| Formula | Case | Theory | Remark | log10 of the net rate per site in s⁻¹ at 150 °C, ignoring competing reactions | log10 of the net rate per site in s⁻¹ at 250 °C, ignoring competing reactions | log10 of the net rate per site in s⁻¹ at 350 °C, ignoring competing reactions |
|---|---|---|---|---|---|---|
| Cu (111), bare | reaction HfCp(NMe2)3 → C11H22HfN3* + H* (by C-H scission; HfCp(NMe2)3 = (cyclopentadienyl)tris(dimethylamido)hafnium) at a full inhibitor layer of HCOOH (bound by HCOOH → CHO2* + ½ H2; 6.7 per nm²), less one molecule per cell,, 1.48 nm² supercell, gas pressure 10 Pa | transition-state theory on optB88-vdW//r2SCAN+rVV10 | not checked against measurements; assumes that the H is carried off; with estimated vibrations | 4.1 | 4.1 | 3.9 |